First-principles data

When BaSr₂Ca₃Si₂Cl₄ (C2) is calculated with DFT-r2SCAN, the V/N is 29.9 Å³ per atom.